First-principles data

Task: estimate the ωB97X-D3(BJ) result for gaseous Hf(NMe2)3(OAc) (name: (acetato)tris(dimethylamido)hafnium).
Answer: charge on the Hf atom from Hirshfeld population analysis (HPA) 0.71 e, least positive Hirshfeld partial charge on a dimethylamido (NMe2) ligand -0.18 e, highest Hirshfeld charge on an NMe2 ligand -0.15 e and Hirshfeld fragment charge, O₂CCH₃ -0.20 e